First-principles data

When Zr2Nb2CO3 (Cmmm) is calculated with optB88-vdW, the density of states within about 0.2 eV of the Fermi energy is 0.395 states/eV per atom.